Task: estimate the PET-OMat-S (machine-learned potential) result for hcp Zr (+3% biaxial strain in the (10-10) plane, other dimensions held) (remark: without LO-TO splitting).
Answer: highest Γ-point phonon frequency 104 1/cm

Q: What does PET-OMat-S (machine-learned potential) give for tetragonal WMoGe₂Si₂ [No. 99] (+0.5% uniaxial strain along [110])?
A: The energy difference ΔE with respect to the unstrained lattice is 0.409 meV per atom and the uniaxial stress (tension positive) is 1.816 GPa.

Task: estimate the PBE result for monoclinic Ga₂O₃ (+1% uniaxial strain along [010]).
Answer: unit cell dimension a 12.40 angstrom, b-axis length 3.118 angstrom, c 5.886 angstrom, mass density 5.632 g/cm³, average nearest-neighbor distance 1.891 angstrom and d_min(Ga–first shell) 1.860 angstrom
Experiment gives Ga2O3 (C2/m) a = 4.982, c = 13.433 Å (298 K, on the paper's own axes). Experiment gives unstrained Ga2O3 (beta, C2/m) a density of 5.88 g/cm³.

Task: estimate the PBEsol result for MnCo6 [Cmcm] (remark: doubtful).
Answer: mass density 9.157 g/cm³, average nearest-neighbor distance 2.257 angstrom, unit cell dimension a 6.729 angstrom, b-axis length 5.653 angstrom, c 7.791 angstrom and ⟨d⟩ from the Mn site to its 10 NNs 2.297 angstrom